a-In–Ga–Zn–O with cation ratio In:Ga:Zn = 1:3:6, Zn atom (bonded to 4 O; 3.69 Å from the defect) at an O vacancy holding two H (charge +2; as one H on metal and a hydroxyl; the missing O was bonded to 4 Zn; nearest metals Zn at 1.8 Å, Zn at 2.1 Å, Zn at 2.7 Å, Zn at 2.9 Å and Ga at 3.5 Å) by r2SCAN (remark: such values missed their lab check; a learned potential made the glass) => C_Q (e²qQ/h) of ⁶⁷Zn 26.6 MHz, quadrupolar asymmetry parameter ηQ 0.56
amorphous Si3N4 with 4.3 NH2 and 4.3 NH per nm², O atom (in CH3O3S; bonded to S, and to Si of the surface) of reacted MeSO3H (split into CH3O3S (on Si) and H (on N)), coverage 0.86 per nm² by r²SCAN ΔSCF on r²SCAN+rVV10 geometries (remark: not checked against measurements; one small patch, and a learned potential made the glass; the surface is metastable, as it has a lower form; other products may be lower) => initial-state part of the O 1s shift (relative to O bonded to S in gaseous MeSO3H) 0.48 eV
monoclinic Ga2O3, Mg at the Ga position next to Si at the Ga position, charge +1, spin 1/2, on the Ga site with 4 O at a mean 1.84 Å and the Ga site with 6 O at a mean 2.00 Å, about C1 symmetry, nucleus: Ga with 6 O at 1.94 to 2.09 Å, 2.09 Å from the atom with the most spin by HSE06 => ⁶⁹Ga quadrupolar coupling constant CQ 19.8 MHz, electric field gradient asymmetry parameter 0.12, ∫(ρ↑ − ρ↓) dV over the atom's Voronoi cell -0.006 electrons, atomic s spin population ρs (PAW sphere) -0.003 electrons, local p-channel spin population (PAW-sphere projection) -0.005 electrons
orthorhombic Hf0.5Zr0.5O2 between TiN(111) electrodes with 5.6 more O per nm², interstitial F (2.4 Å into the orthorhombic Hf0.5Zr0.5O2 from the electrode's outer plane that the polarization points towards; nearest its centre are F at 0.0 Å, Hf at 2.1 Å and Hf at 2.1 Å) in a stack by PBEsol on r²SCAN geometries (remark: atoms' shifts narrowly missed their lab check; one small model of the interface; the oxide has a head-to-head domain wall) => defect-induced chemical shift of the hafnium 4f binding energy (initial state, one atom, lower-valued of 2 environments at 2.1 Å from the defect centre) -0.20 eV, defect-induced chemical shift of the hafnium 4f binding energy (initial state, one atom, higher-valued of 2 environments at 2.1 Å from the defect centre) -0.02 eV, O 1s ΔBE due to the defect (initial state, single atom, r = 2.2 Å from the defect centre) -0.64 eV, O 1s ΔBE due to the defect (initial state, single atom, r = 2.3 Å from the defect centre) -0.53 eV, defect-induced chemical shift of the oxygen 1s binding energy (initial state, one atom, lower-valued of 2 environments at 2.4 Å from the defect centre) -0.20 eV, defect-induced O 1s core-level binding energy shift (initial-state approximation, mean of 2 atoms at 2.4 Å from the defect centre, higher-valued of 2 groups there) -0.07 eV
O vacancy with 2 La substituting for 2 neighboring Hf near the a-HfO2/a-InGaZnO4 interface, depth in a-HfO2 = 5.7 Å, relative to interface 1 by TASK (remark: one site in one model; involves a charge at which the stack's own anions bond to each other; the same calculation in HSE06 missed its lab check) => thermodynamic transition level ε(+2/0) relative to the valence band maximum of amorphous InGaZnO4 0.94 eV
(001)Si/HfO2 structure, O vacancy with added F (charge +1; 0.5 Å into the amorphous HfO2 from the interface; nearest its centre are F at 0.0 Å, Si at 1.7 Å and O at 2.5 Å) in a stack by PBEsol on HSE06 geometries (remark: atoms' shifts narrowly missed their lab check; one small model of the interface) => average initial-state O 1s BE shift due to the defect for 2 atoms 3.8 Å from its center 0.17 eV, Si 2p ΔBE due to the defect (initial state, single atom, r = 4.0 Å from the defect centre) 0.26 eV, O 1s ΔBE due to the defect (initial state, single atom, r = 4.1 Å from the defect centre) 0.10 eV
HfZrO4 (Pc, No. 7), W at the Hf position next to an interstitial H atom, polar orthorhombic phase, Hf and Zr in alternate (001) planes, charge +1, spin 1, about C1 symmetry, nucleus: Zr with 7 O at 2.03 to 2.27 Å, 3.37 Å from the atom with the most spin by r²SCAN on HSE06 geometries => ∫(ρ↑ − ρ↓) dV over the atom's Voronoi cell 0.007 electrons
a-In–Ga–Zn–O with cation ratio In:Ga:Zn = 10:1:1, O atom (bonded to 2 In and 1 Ga; 2.96 Å from the defect) at an O vacancy holding two H (charge 0; as two H on metals; the missing O was bonded to 2 In and 1 Ga; nearest metals In at 1.8 Å, In at 2.1 Å, Ga at 2.9 Å, In at 3.2 Å and In at 3.5 Å) by r2SCAN (remark: such values missed their lab check; a learned potential made the glass) => ¹⁷O QCC (C_Q) 5.29 MHz, quadrupolar asymmetry parameter ηQ 0.35